Calculated properties

formula  functional  remark  TS Hf···Cl distance (bond cleavage) [Å]  transition-state imaginary-mode wavenumber with immobile slab atoms, sign dropped [cm-1]  net Bader charge of the adsorbate at the transition state [e]
the reaction Hf(HCl)Cp2N* → HfCp2N* + HCl* on Hf/N-terminated HfN(100)  rev-vdW-DF2  a reactant or product has no intact minimum; further bonds break past the saddle  2.96  84  -0.81